DFT results

According to PW91, the orthorhombic In<sub>2</sub>TeS (1 0 0) surface (space group No. 31) (film thickness 8.4 Å) has an electron affinity of 4.58 eV.
At the LDA level, the orthorhombic Si<sub>2</sub>GeSn (1 0 0) surface (space group No. 51) (4.0 Å thick hydrogen-passivated film) shows a distance between the film's outermost nuclei other than H of 2.070 Å and a shortest distance between two atoms other than H of 2.333 Å.
According to PBE, trigonal Cu<sub>6</sub>In<sub>3</sub>Al<sub>2</sub>GaO<sub>12</sub> (space group No. 162) has a mean electron effective mass of 0.49 electron masses.
At the MEAM (force field) level, the (111) surface of L12 TiCo3 (space group Pm-3m) (6.1 Å film) shows a surface energy of 2.38 J/m².
At the r²SCAN level, the orthorhombic Ga<sub>3</sub>PAs<sub>2</sub> (0 1 0) surface (space group No. 44) (film thickness 17.8 Å) shows an electron affinity of 4.02 eV.
When InN (P63mc) is measured, the electron affinity is 5.8 eV (approximate value). According to PBE, the hexagonal indium mononitride (11-20) surface (film thickness 3.6 Å) has an electron affinity of 4.39 eV.
According to HSE06, the cubic Cu<sub>4</sub>OSe (1 1 0) surface (space group No. 215) (film thickness 6.6 Å) has a calculated smallest direct gap of 1.909 eV.
At the PBEsol level, the WC-type niobium(III) nitride (11-20) surface (film thickness 11.7 Å) (remark: doubtful: it includes the strain energy of another functional's geometry) shows a surface energy of 3.37 J/m².
According to PBE+D3(BJ), a sheet of In3Se2S (space group Cm) (1 layer) has a cleavage energy of 0.30 J/m².
According to PBEsol, the orthorhombic Nb<sub>3</sub>V (1 0 0) surface (space group No. 51) (film thickness 4.8 Å) has a mean distance to the nearest neighbour of 2.594 Å, a distance between the film's outermost nuclei of 2.911 Å and a shortest distance between two atoms of 2.440 Å.
According to LDA, a N atom occupying an O lattice site (NO) (next to 2 Si and 1 Sn) in orthorhombic SnSi<sub>3</sub>O<sub>8</sub> (space group No. 65) (doped with 3.12% nitrogen) (remark: doubtful) has a largest spin moment on one atom of 0.463 μB.
According to PBEsol, a neutral Zn-on-Hg antisite (site 2 of 2) in CdHg2ZnTe4 (space group I-4) (32-atom cell) has a mean outward shift of the defect site's first shell of neighbours of -0.143 Å and a largest shift of a host atom of 0.145 Å.